First-principles data

Crystal; Case; Method; Remark; Result
CF on the 0.25 ML fcc-O (2×2) precovered Ir(111) surface; coverage 0.98 per nm², intact; r²SCAN+rVV10; "at best metastable, as a reacted form is lower in r2SCAN+rVV10; a bond of the surface opens"; "deformation energy of the surface 2.60 eV; deformation energy of the adsorbate 0.04 eV; interaction energy of the deformed adsorbate and surface -8.19 eV; nonlocal dispersion term of the adsorption energy -0.17 eV; zero-point energy change on adsorption 0.15 eV; highest harmonic wavenumber of the adsorbate 1450 cm-1"
SiH3(NiPr2) adsorbed on silicon (100)-(2×1) terminated with one H per dimer atom; coverage 0.85 per nm², intact; r²SCAN+rVV10; -; "deformation energy of the surface 0.01 eV; deformation energy of the adsorbate 0.00 eV; interaction energy of the deformed adsorbate and surface -0.44 eV; nonlocal dispersion term of the adsorption energy -0.35 eV"
PH3/NiSi(010) adsorption system, bare substrate, Pnma axes with b < a and b < c; coverage 0.89 per nm², intact; r²SCAN+rVV10; "the thin slab distorts; the surface is metastable, as it has a lower form; at best metastable, as a reacted form is lower in r2SCAN+rVV10"; "deformation energy of the surface 0.13 eV; deformation energy of the adsorbate 0.04 eV; interaction energy of the deformed adsorbate and surface -1.45 eV; nonlocal dispersion term of the adsorption energy -0.20 eV; zero-point energy change on adsorption 0.09 eV; highest harmonic wavenumber of the adsorbate 2422 cm-1"
TaCl5 on θ = 0.25 ML O (hcp hollows, 2×2) on Ru(0001); coverage 0.99 per nm², intact; r²SCAN+rVV10; -; "deformation energy of the surface 0.33 eV; deformation energy of the adsorbate 2.18 eV; interaction energy of the deformed adsorbate and surface -5.59 eV; nonlocal dispersion term of the adsorption energy -0.93 eV; zero-point energy change on adsorption 0.02 eV; highest harmonic wavenumber of the adsorbate 369 cm-1"
atomic Cl adsorbed on hydroxylated rutile SnO2(110), with 4.7 terminal OH and 4.7 bridging OH per nm²; coverage 0.78 per nm²; r²SCAN+rVV10; -; "deformation energy of the surface 0.58 eV; interaction energy of the deformed adsorbate and surface -1.31 eV; nonlocal dispersion term of the adsorption energy -0.11 eV; zero-point energy change on adsorption 0.03 eV; highest harmonic wavenumber of the adsorbate 185 cm-1"
atomic Cl on the bare (001) surface of monoclinic ZrO2; coverage 0.93 per nm²; r²SCAN+rVV10; "the surface is metastable, as it has a lower form; a bond of the surface opens"; "deformation energy of the surface 2.63 eV; interaction energy of the deformed adsorbate and surface -4.92 eV; nonlocal dispersion term of the adsorption energy -0.19 eV; zero-point energy change on adsorption 0.03 eV; highest harmonic wavenumber of the adsorbate 312 cm-1"
GaMe3 adsorbed on hydroxylated monoclinic HfO2(-111), with 2.3 terminal OH, 2.3 bridging OH and 2.3 H2O per nm²; coverage 0.76 per nm², intact; r²SCAN+rVV10; a bond of the surface opens; "deformation energy of the surface 0.58 eV; deformation energy of the adsorbate 0.31 eV; interaction energy of the deformed adsorbate and surface -1.99 eV; nonlocal dispersion term of the adsorption energy -0.41 eV"
HF adsorbed on amorphous InGaZnO4 with 6.9 OH per nm²; coverage 0.86 per nm², intact; r²SCAN+rVV10; "one small patch, and a learned potential made the glass; the surface is metastable, as it has a lower form; at best metastable, as a reacted form is lower in r2SCAN+rVV10; a bond of the surface opens"; "deformation energy of the surface 0.43 eV; deformation energy of the adsorbate 0.47 eV; interaction energy of the deformed adsorbate and surface -1.87 eV; nonlocal dispersion term of the adsorption energy -0.07 eV; zero-point energy change on adsorption 0.04 eV; highest harmonic wavenumber of the adsorbate 1606 cm-1"
SiMe3(NEt2) adsorbed on 4H-SiC(0001), with one OH on each top Si atom; coverage 1.02 per nm², intact; r²SCAN+rVV10; an idealized termination; "deformation energy of the surface 0.02 eV; deformation energy of the adsorbate 0.02 eV; interaction energy of the deformed adsorbate and surface -0.64 eV; nonlocal dispersion term of the adsorption energy -0.47 eV"
Hf(OtBu)4 adsorbed on Mo(110), with half a layer of O in threefold hollows (2×1); coverage 0.55 per nm², intact; r²SCAN+rVV10; at best metastable, as a reacted form is lower in r2SCAN+rVV10; "deformation energy of the surface 0.58 eV; deformation energy of the adsorbate 2.17 eV; interaction energy of the deformed adsorbate and surface -4.42 eV; nonlocal dispersion term of the adsorption energy -1.63 eV"
hydroxylated α-Al2O3(0001) with 5.1 terminal OH and 5.1 bridging OH per nm², with H2S adsorbed; coverage 0.73 per nm², intact; r²SCAN+rVV10; -; "deformation energy of the surface 0.32 eV; deformation energy of the adsorbate 0.01 eV; interaction energy of the deformed adsorbate and surface -0.83 eV; nonlocal dispersion term of the adsorption energy -0.18 eV; zero-point energy change on adsorption 0.08 eV; highest harmonic wavenumber of the adsorbate 2567 cm-1"
HCOOH adsorbate on a dried a-SiO2 slab with strained, exposed Si and 1.4 free OH groups/nm²; coverage 0.69 per nm², intact; r²SCAN+rVV10; "one small patch, and a learned potential made the glass; the surface is metastable, as it has a lower form; at best metastable, as a reacted form is lower in r2SCAN+rVV10"; "deformation energy of the surface 0.80 eV; deformation energy of the adsorbate 0.12 eV; interaction energy of the deformed adsorbate and surface -1.93 eV; nonlocal dispersion term of the adsorption energy -0.16 eV; zero-point energy change on adsorption 0.08 eV; highest harmonic wavenumber of the adsorbate 3680 cm-1"
AsH3 adsorbed on a bare TiSi2 (C54) (001) slab; coverage 0.64 per nm², intact; r²SCAN+rVV10; "the thin slab distorts; the surface is metastable, as it has a lower form; at best metastable, as a reacted form is lower in r2SCAN+rVV10"; "deformation energy of the surface 0.01 eV; deformation energy of the adsorbate 0.04 eV; interaction energy of the deformed adsorbate and surface -1.01 eV; nonlocal dispersion term of the adsorption energy -0.20 eV; zero-point energy change on adsorption 0.06 eV; highest harmonic wavenumber of the adsorbate 2219 cm-1"
Si(CH3)3N(CH3)2(ads) on clean Ni(111); coverage 1.20 per nm², intact; r²SCAN+rVV10; -; "deformation energy of the surface 0.22 eV; deformation energy of the adsorbate 0.25 eV; interaction energy of the deformed adsorbate and surface -1.63 eV; nonlocal dispersion term of the adsorption energy -0.68 eV"
SiMe3(NHSiMe3) adsorbed on hydroxylated bixbyite Y2O3(111), with 3.1 bridging OH per nm²; coverage 0.52 per nm², intact; r²SCAN+rVV10; -; "deformation energy of the surface 0.05 eV; deformation energy of the adsorbate 0.29 eV; interaction energy of the deformed adsorbate and surface -1.40 eV; nonlocal dispersion term of the adsorption energy -0.60 eV"
atomic F adsorbed on bare zinc-blende ZnS(110); coverage 0.82 per nm²; r²SCAN+rVV10; a bond of the surface opens; "deformation energy of the surface 2.40 eV; interaction energy of the deformed adsorbate and surface -5.15 eV; nonlocal dispersion term of the adsorption energy -0.04 eV; zero-point energy change on adsorption 0.04 eV; highest harmonic wavenumber of the adsorbate 416 cm-1"
SiCl4 on GaN(0001) covered by F at three-quarters of a monolayer, counted per top Ga atom; coverage 0.95 per nm², intact; r²SCAN+rVV10; "partly dissociated, with a bond stretched by over 18%; the slab has an unscreened polarization field; at best metastable, as a reacted form is lower in r2SCAN+rVV10; a bond of the surface opens"; "deformation energy of the surface 2.91 eV; deformation energy of the adsorbate 3.00 eV; interaction energy of the deformed adsorbate and surface -7.04 eV; nonlocal dispersion term of the adsorption energy -0.54 eV; zero-point energy change on adsorption 0.04 eV; highest harmonic wavenumber of the adsorbate 767 cm-1"
atomic H adsorbed on bare cubic TaN(100), distorted; coverage 0.65 per nm²; r²SCAN+rVV10; "distant slab atoms move, so it may depend on the cell's size; the thin slab distorts; the surface is metastable, as it has a lower form"; "deformation energy of the surface 0.35 eV; interaction energy of the deformed adsorbate and surface -3.24 eV; nonlocal dispersion term of the adsorption energy -0.02 eV; zero-point energy change on adsorption 0.19 eV; highest harmonic wavenumber of the adsorbate 1758 cm-1"
CH3COOH on the clean Ti(0001) surface; coverage 0.84 per nm², intact; r²SCAN+rVV10; "the slab's magnetism is unchecked; the slab's magnetism is probably much exaggerated; at best metastable, as a reacted form is lower in r2SCAN+rVV10"; "deformation energy of the surface 0.19 eV; deformation energy of the adsorbate 3.92 eV; interaction energy of the deformed adsorbate and surface -6.86 eV; nonlocal dispersion term of the adsorption energy -0.34 eV"
dicobalt hexacarbonyl tert-butylacetylene adsorbed on bare Cu(111); coverage 0.67 per nm², intact; r²SCAN+rVV10; partly dissociated, with a bond stretched by over 18%; "deformation energy of the surface 0.38 eV; deformation energy of the adsorbate 5.89 eV; interaction energy of the deformed adsorbate and surface -8.50 eV; nonlocal dispersion term of the adsorption energy -1.41 eV"
HfCl4 over fluorinated c-In2O3(111) (bixbyite, 3.4 F_br per nm²); coverage 0.56 per nm², intact; r²SCAN+rVV10; a bond of the surface opens; "deformation energy of the surface 2.71 eV; deformation energy of the adsorbate 2.09 eV; interaction energy of the deformed adsorbate and surface -7.59 eV; nonlocal dispersion term of the adsorption energy -0.59 eV; zero-point energy change on adsorption 0.03 eV; highest harmonic wavenumber of the adsorbate 403 cm-1"
HfBr4 on the hydroxylated (001) facet of anatase-phase TiO2 carrying 4.7 terminal OH groups per nm²; coverage 0.78 per nm², intact; r²SCAN+rVV10; "distant slab atoms move, so it may depend on the cell's size; the real surface's reconstruction is left out"; "deformation energy of the surface 5.06 eV; deformation energy of the adsorbate 5.72 eV; interaction energy of the deformed adsorbate and surface -12.56 eV; nonlocal dispersion term of the adsorption energy -0.95 eV; zero-point energy change on adsorption 0.03 eV; highest harmonic wavenumber of the adsorbate 167 cm-1"
benzaldehyde adsorbed on Si0.5Ge0.5(100)-(2×1), with one H on each dimer atom; coverage 0.82 per nm², intact; r²SCAN+rVV10; "one random arrangement of the alloy; at best metastable, as a reacted form is lower in r2SCAN+rVV10"; "deformation energy of the surface 0.02 eV; deformation energy of the adsorbate 0.01 eV; interaction energy of the deformed adsorbate and surface -0.47 eV; nonlocal dispersion term of the adsorption energy -0.32 eV"
AlCl3 adsorbed on fluorinated MgO(111), with 13.1 bridging F per nm²; coverage 1.09 per nm², intact; r²SCAN+rVV10; -; "deformation energy of the surface 0.30 eV; deformation energy of the adsorbate 0.26 eV; interaction energy of the deformed adsorbate and surface -1.18 eV; nonlocal dispersion term of the adsorption energy -0.31 eV; zero-point energy change on adsorption 0.03 eV; highest harmonic wavenumber of the adsorbate 586 cm-1"